- (100)-oriented LaBiTe surface (space group Pnma), film thickness 8.0 Å: r2SCAN surface energy σ 1.01 J m⁻²
- (10-10)-oriented Cu₇Zn₂ surface (space group P-62m), film thickness 12.0 Å: r2SCAN surface energy σ 1.44 J m⁻²